compound & symmetry & expt. & method & remark & result \\
\hline
MgZn2-type ScTc$_{2}$ (11$\bar{2}$2) & - & - & r2SCAN & - & surface energy γ 2.45 J m⁻² \\
HgCr2O4 & Fd-3m & - & derived from the RPA on the spins' coupling (on r2SCAN+U's orbitals) & too small to rank the orders & energy gain of the best antiparallel spin arrangement over parallel alignment in the random phase approximation -3.7 meV per magnetic atom \\
Ba$_{4}$Y$_{2}$Fe$_{2}$O$_{11}$ & Pmc2$_{1}$ & - & HSE06 & - & largest local moment 3.16 μ_B; μ$_{0M}$ 0.00 T; energy of the lowest non-ferromagnetic order relative to the ferromagnetic state -2 meV per magnetic atom \\
CsSnS$_{3}$ & P$\bar{1}$ & band gap 2.44 eV (triclinic) & r2SCAN+rVV10 & - & calculated band gap 2.01 eV \\
ordered Ga$_{0.75}$Al$_{0.25}$Se & P6$_{3}$mc & - & r2SCAN+rVV10 & - & average volume per atom 24.6 Å³/atom \\
ordered BeTe$_{0.5}$Se$_{0.5}$ & I$\bar{4}$2d & - & r2SCAN+rVV10 & - & E$_{f}$ -0.68 eV per atom \\
CaZr(BO$_{3}$)$_{2}$ (calcium zirconium borate) & R$\bar{3}$ & - & r2SCAN & - & ρ 3.64 g/cc; energy relative to competing phases 9 meV per atom; E$_{coh}$ per atom 6.89 eV per atom \\
Li2ZnSnS4 & Pc & - & r2SCAN & - & E$_{f}$ -1.05 eV per atom \\
ordered In$_{0.75}$Al$_{0.25}$N & Cm & - & r2SCAN & - & ρ 6.26 g/cc; energy relative to competing phases 69 meV per atom; E$_{coh}$ per atom 4.16 eV per atom \\
Ti3ON & C2/m & - & r2SCAN & - & average volume per atom 11.2 Å³/atom \\
half-Heusler ScPtSb & F-43m & - & HSE06 & - & calculated E$_{g}$ (direct) 1.40 eV; bandgap calculated with spin–orbit coupling (SOC) 0.79 eV \\
PrMn2Si2 & I4/mmm & - & r2SCAN & 4f moments left out & net spin moment 0.00 μB per atom \\